Simulation summary

Within EAM (force field), Fe2Co2Al7 [C2/m, #12] (remark: without LO-TO splitting) is found to have a highest optical phonon frequency at Γ of 332 cm⁻¹.
Within HSE06, a (11-20)-oriented surface of Ti6NO2 [P-31m, #162] (5.1 Å film) is found to have a workfunction of 3.37 eV.